crystal & system & method & remark & initial-state O 1s binding-energy shift (relative to its element's mean in the defect-free film) [eV] & initial-state O 1s binding-energy shift (relative to the same atom without the defect) [eV] \\
\hline
amorphous Ga-Zn-O with Ga:Zn = 5:1 & O atom (bonded to 3 Ga; 2.70 Å from the defect) at an O vacancy holding two H (charge +2; as one H on metal and a hydroxyl; the missing O was bonded to 3 Ga; nearest metals Ga at 1.8 Å, Ga at 2.0 Å, Ga at 2.2 Å, Ga at 3.1 Å and Zn at 3.6 Å) & DFT-r2SCAN & not checked against measurements; a learned potential made the glass; without the cell's charged background, about 0.2 eV higher per unit of positive charge; with the core hole its sign may differ & 0.28 & 0.29 \\